Computed values

Within HSE06 ΔSCF on r²SCAN geometries, a Zn atom (with a share of the trapped electrons; neighbours O at 1.93, 2.02 and 2.14 Å; nearest metal Zn at 2.36 Å; 4.3 Å from the defect) at interstitial H (charge -1; as a hydroxyl; nearest metals Zn at 2.3 Å, In at 2.5 Å, Ga at 2.8 Å, In at 3.0 Å and Zn at 3.2 Å) in In-Ga-Zn oxide (amorphous, 5:1:6 metal atomic ratio) (remark: not checked against measurements; a learned potential made the glass; it may ionize in a larger cell; metals trap two of the electrons, and in HSE06 such forms are almost never as stable as charge +1; includes a lasting rearrangement of the glass; without the cell's charged background, about 0.2 eV higher per unit of positive charge) is found to have a ΔE$_{B}$(Zn 2p) with respect to the pristine-film Zn average of -0.30 eV.
RhCl(CO)$_{2}$* dissociation to Rh(CO)$_{2}$* and Cl* on the Al/Rh-terminated RhAl(110) surface at a preadsorbed H coverage of 11.9 nm⁻² (1.01 nm² cell) was studied in rev-vdW-DF2 (remark: the barrier may be too high, as the path starts above the reactants' lowest state; the saddle has no imaginary mode on a rigid slab), where its transition-state Rh–Cl bond length for the bond being broken equals 2.99 Å, its Bader charge on the adsorbate in the transition state (net) equals -0.66 e and its ZPE difference between transition state and initial state equals -0.02 eV.